Compound, Space group, Theory, Remark, ΔE_mix vs. R-3m Ti4Ru and R-3m Nb4Ru [meV per atom]
TiNb3Ru, #160, SCAN, doubtful: it includes the strain energy of another functional's geometry, 31.43